{"formula": "Co4ZnSi3 (cobalt zinc silicide)", "sg": "R3, rhombohedral", "case": "Zn_Co (q = 0) center (next to 6 Co, 5 Si and 2 Zn), calculated in a cell of 32 atoms", "xc": "LDA", "density of states within about 0.4 eV of the Fermi energy [states/eV per atom]": 0.696, "net spin magnetisation per cell [Bohr magnetons]": 0.021, "largest single-site spin moment (m_max) [Bohr magnetons]": 0.002}
{"formula": "ScNi2P2 (scandium nickel phosphide)", "sg": "P-3m1, trigonal", "case": "Zr_Sc center, substitution level 1/6", "xc": "PBEsol", "density of states within about 0.4 eV of the Fermi energy [states/eV per atom]": 0.686}
{"formula": "K2NaNbSe4 (potassium sodium niobium selenide)", "case": "(100) surface slab, film thickness ~12 Å, plane indexed on the ordered lattice, Te replacing the outermost Se atoms", "xc": "HSE06", "EA [eV]": 4.01}
{"formula": "intermetallic WMo3", "sg": "Fm-3m, cubic", "case": "Re_Mo center (next to 8 Mo), substitution level 1/24", "xc": "PBEsol+DMFT", "maximum PM-phase persistent d-shell moment [Bohr magnetons]": 0.092, "largest instantaneous d-electron local moment [Bohr magnetons]": 1.746}
{"formula": "CsNbCl6 (cesium niobium chloride)", "sg": "R-3m, rhombohedral", "xc": "PBE0", "theoretical largest energy gap near the Fermi level [eV]": 3.921, "theoretical gap between the highest occupied and lowest unoccupied levels [eV]": 3.921}
{"formula": "AgCd2AlSe4", "sg": "I-42m", "case": "neutral Kr interstitial, 32-atom cell, from the pure elements", "xc": "HSE06", "remark": "doubtful: it includes the strain energy of another functional's geometry", "defect formation enthalpy ΔHf [eV]": 3.15}
{"formula": "Y2PdGe (yttrium palladium germanide)", "sg": "Amm2, orthorhombic", "case": "(010) face, 5.8 Å thick film", "xc": "HSE12", "remark": "doubtful: it includes the strain energy of another functional's geometry", "surface energy [J/m2]": 1.51}
{"formula": "MgLa2Al", "sg": "P4/mmm", "case": "Zn substituting for Al, 1 in 8", "xc": "PET-OMat-S (machine-learned potential)", "substitution energy [eV]": 0.06}
{"formula": "intermetallic Ta2IrNi8", "sg": "C2/m, monoclinic", "xc": "r²SCAN", "remark": "doubtful: the average over energy may be far from the value at the Fermi level itself, and can even change the other way", "density of states within about 0.4 eV of the Fermi energy [states/eV per atom]": 0.969}
{"formula": "W4STe7", "sg": "Pm, monoclinic", "xc": "r²SCAN+rVV10", "length of lattice vector a [angstrom]": 6.038, "cell length b [angstrom]": 3.488, "cell parameter along the c axis [angstrom]": 14.14}
{"formula": "(100) intermetallic LaIrAuGa2 surface", "sg": "P4/nmm, tetragonal", "case": "6.4 Å thick film", "xc": "v2-sregTM", "work function [eV]": 3.96}
{"formula": "Ba2La2SbAs", "sg": "Cmcm, orthorhombic", "xc": "r²SCAN", "shear sound speed (polycrystalline) [km/s]": 1.726, "θD from elastic constants [K]": 173.3}